Calculated properties

HSE gives the Hf_Zr–Si_Zr center in baddeleyite (zirconium(IV) oxide) (charge -1, spin 1/2, about C1 symmetry, nucleus: O with 1 Si at 1.69 Å and 2 Zr at 2.15 Å, 1.69 Å from the atom with the most spin) a ¹⁷O Fermi contact term of -31.0 MHz, a ¹⁷O dipolar hyperfine coupling T (A∥ = a_iso + 2T) of -8.12 MHz, a ¹⁷O nuclear quadrupole coupling e²Qq/h of 2.44 MHz, a η_EFG of 0.86, a spin-up minus spin-down electron count in the atom's Voronoi cell of 0.047 electrons and a s-orbital spin population in the atom's PAW sphere of 0.004 electrons.
PBEsol on HSE06 geometries predicts that Ag on Ga's site in β-Ga2O3 [C2/m] (charge +1, spin 1/2, on the Ga site with 6 O at a mean 2.00 Å, about C1 symmetry, nucleus: O with 3 Ga at 1.87 to 2.04 Å and 1 Ag at 2.22 Å, 4.36 Å from the atom with the most spin) has a ¹⁷O Fermi contact term of -40.8 MHz, a ¹⁷O dipolar hyperfine coupling T (A∥ = a_iso + 2T) of -29.1 MHz, a ¹⁷O nuclear quadrupole coupling e²Qq/h of -1.84 MHz and a spin-up minus spin-down electron count in the atom's Voronoi cell of 0.182 electrons.
HSE predicts that the Mg_Hf–N_O center in hafnium zirconate [Pc, no. 7] (polar orthorhombic phase, Hf and Zr in alternate (001) planes, charge +2, spin 1/2, on the O site with 2 Hf and 1 Zr at a mean 2.11 Å, about C1 symmetry, nucleus: O with 2 Hf at 2.10 to 2.36 Å and 2 Zr at 2.22 Å, 3.64 Å from the atom with the most spin) has a ¹⁷O Fermi contact term of -2.60 MHz, a ¹⁷O dipolar hyperfine coupling T (A∥ = a_iso + 2T) of -1.26 MHz, a ¹⁷O nuclear quadrupole coupling e²Qq/h of 0.93 MHz, a η_EFG of 0.77, a spin-up minus spin-down electron count in the atom's Voronoi cell of 0.007 electrons and a net p-electron spin within the atom's projector augmented-wave sphere of 0.005 electrons.
r2SCAN on HSE06 geometries gives a Cr_Sn center in tetragonal rutile tin(IV) oxide (charge +2, spin 1, about C2v symmetry, nucleus: O with 2 Sn at 2.21 Å and 1 Cr at 2.26 Å, 2.26 Å from the atom with the most spin) (remark: in a test radical the isotropic part was over 25% off the all-electron value) a ¹⁷O Fermi contact term of -49.6 MHz and a ¹⁷O dipolar hyperfine coupling T (A∥ = a_iso + 2T) of -59.8 MHz.
DD-PBE0 on HSE06 geometries predicts that the Ti_Hf–Y_Hf center in ferroelectric orthorhombic hafnium(IV) oxide (charge 0, spin 1/2, about C1 symmetry, nucleus: O with 3 Hf at 2.05 to 2.15 Å, 2.71 Å from the atom with the most spin) (remark: a lower, rearranged state exists; the electron may be partly the host's own) has a ¹⁷O Fermi contact term of -5.43 MHz, a ¹⁷O dipolar hyperfine coupling T (A∥ = a_iso + 2T) of -6.19 MHz, a ¹⁷O nuclear quadrupole coupling e²Qq/h of 1.07 MHz and a spin-up minus spin-down electron count in the atom's Voronoi cell of 0.034 electrons.
HSE predicts that an Os_Ti center in rutile (titanium(IV) oxide) (charge -1, spin 1/2, about C2h symmetry, nucleus: O with 2 Ti at 1.89 to 1.95 Å and 1 Os at 2.02 Å, 2.02 Å from the atom with the most spin, mean of 2 alike) has a ¹⁷O Fermi contact term of -1.54 MHz, a ¹⁷O dipolar hyperfine coupling T (A∥ = a_iso + 2T) of -5.87 MHz, a ¹⁷O nuclear quadrupole coupling e²Qq/h of -3.52 MHz, a η_EFG of 0.55, a spin-up minus spin-down electron count in the atom's Voronoi cell of 0.042 electrons and a net p-electron spin within the atom's projector augmented-wave sphere of 0.022 electrons.
PBEsol on HSE06 geometries predicts that the Zn_Al–V_Al center in corundum (aluminum(III) oxide) (charge -2, spin 1, about C1 symmetry, nucleus: O with 3 Al at 1.82 to 2.01 Å and 1 Zn at 2.15 Å, 4.92 Å from the atom with the most spin) has a ¹⁷O Fermi contact term of -12.4 MHz, a ¹⁷O dipolar hyperfine coupling T (A∥ = a_iso + 2T) of -11.4 MHz, a ¹⁷O nuclear quadrupole coupling e²Qq/h of 2.31 MHz and a spin-up minus spin-down electron count in the atom's Voronoi cell of 0.142 electrons.
r2SCAN on HSE06 geometries gives the Ga_Mg–Li_Mg center in magnesium monoxide [Fm-3m, no. 225] (charge +1, spin 1/2, about Cs symmetry, nucleus: O with 6 Mg at 2.07 to 2.13 Å, 2.94 Å from the atom with the most spin, mean of 2 alike) (remark: HSE06, which gave the structure, may spread the hole too far; in a test radical the isotropic part was over 25% off the all-electron value) a ¹⁷O Fermi contact term of -3.00 MHz and a ¹⁷O dipolar hyperfine coupling T (A∥ = a_iso + 2T) of -5.35 MHz.
DD-PBE0 on HSE06 geometries predicts that the Hf_Si–S_O center in α-quartz silicon(IV) oxide (charge +1, spin 1/2, about C1 symmetry, nucleus: O with 2 Si at 1.62 Å, 3.25 Å from the atom with the most spin) has a ¹⁷O Fermi contact term of -7.16 MHz, a ¹⁷O dipolar hyperfine coupling T (A∥ = a_iso + 2T) of -1.82 MHz, a ¹⁷O nuclear quadrupole coupling e²Qq/h of -5.48 MHz and a spin-up minus spin-down electron count in the atom's Voronoi cell of 0.015 electrons.
HSE gives the Si_Hf–Y_Hf center in hafnium(IV) silicate [I4_1/amd, no. 141] (charge -2, spin 1/2, about C1 symmetry, nucleus: O with 2 Si at 1.65 to 1.74 Å and 1 Y at 2.32 Å, 1.74 Å from the atom with the most spin) a ¹⁷O Fermi contact term of -29.2 MHz, a ¹⁷O dipolar hyperfine coupling T (A∥ = a_iso + 2T) of -7.59 MHz, a ¹⁷O nuclear quadrupole coupling e²Qq/h of -4.40 MHz, a η_EFG of 0.76, a spin-up minus spin-down electron count in the atom's Voronoi cell of 0.043 electrons and a s-orbital spin population in the atom's PAW sphere of 0.003 electrons.
PBEsol on HSE06 geometries predicts that Zn on Y's site in cubic Y2O3 [Ia-3] (charge -2, spin 1/2, on the Y site with 6 O at a mean 2.28 Å, about C1 symmetry, nucleus: O with 1 Zn at 2.01 Å and 3 Y at 2.23 to 2.29 Å, 2.01 Å from the atom with the most spin) (remark: this charge is never the stable one) has a ¹⁷O Fermi contact term of -55.2 MHz, a ¹⁷O dipolar hyperfine coupling T (A∥ = a_iso + 2T) of -9.71 MHz, a ¹⁷O nuclear quadrupole coupling e²Qq/h of -2.30 MHz and a spin-up minus spin-down electron count in the atom's Voronoi cell of 0.073 electrons.
DD-PBE0 on HSE06 geometries gives Tc on Zn's site in wurtzite ZnO [P63mc] (charge +1, spin 2, about Cs symmetry, nucleus: O with 3 Zn at 2.02 to 2.04 Å and 1 Tc at 2.05 Å, 2.05 Å from the atom with the most spin) a ¹⁷O Fermi contact term of -0.52 MHz, a ¹⁷O dipolar hyperfine coupling T (A∥ = a_iso + 2T) of 2.15 MHz, a ¹⁷O nuclear quadrupole coupling e²Qq/h of -1.38 MHz and a spin-up minus spin-down electron count in the atom's Voronoi cell of 0.102 electrons.